First-principles data

With r2SCAN on r2SCAN+rVV10 geometries, we obtain for the reaction Si-O + H2O → Si-OH + H-O of one molecule with one Si-O bond in low-density amorphous SiO2 (lowest-lying among such bonds considered) (remark: barely checked against measurements; the glass is a bond-switching model; probably about 0.2 eV too low, to judge by coupled cluster on molecules) a ΔE‡ (relative to the separated gas molecule and glass) of 0.56 eV. Calculations on the reaction [C2H2N3]* + Mo(CO)6 → [C2H2N3]Mo(CO)5* + CO at a full inhibitor layer of 1,2,4-triazole (bound by triazole + OH* → C2H2N3* + H2O; 2.7 per nm²) on a-Al2O3 with a surface OH coverage of 7.2 per nm² (1.11 nm² of surface per supercell) with HSE06-D3(BJ)//r2SCAN+rVV10 (remark: not checked against measurements; an unconfirmed saddle; one patch of a glass that a learned potential made; the slab has a lower form) yield a TS energy relative to separated reactants of 0.92 eV and an activation barrier from the adsorbed state of 1.78 eV. Calculations on the reaction Hf(NMe2)4 → C8H23HfN4* + H* (by C-H scission; Hf(NMe2)4 = tetrakis(dimethylamido)hafnium) at a full inhibitor layer of trimethoxy(propyl)silane (bound by Si(nPr)(OMe)3 → SiC5H13O2* + CH2O* + ½ H2; 2.0 per nm²) on bare W(110) (1.48 nm² cell) with rev-vdW-DF2//r2SCAN+rVV10 (remark: not checked against measurements; an unconfirmed saddle; the inhibitors move aside, over an unknown barrier) yield a TS energy relative to separated reactants of 0.78 eV, an activation barrier from the adsorbed state of 1.51 eV and a ΔE_TS = E_TS(with inhibitor) − E_TS(without inhibitor), best site on each surface of 3.82 eV. Calculations on the reaction O-H* + Mo(C6H6)2 → O-Mo(C6H6)(C6H6·H)* on β-Si3N4(0001) with 6.0 OH and 6.0 NH per nm² (1.50 nm² cell) with rev-vdW-DF2//r2SCAN+rVV10 (remark: r2SCAN+rVV10 missed its lab check on barriers; a lower path may exist; a structure isn't fully relaxed; the slab has a lower form) yield a TS energy relative to separated reactants of 0.86 eV.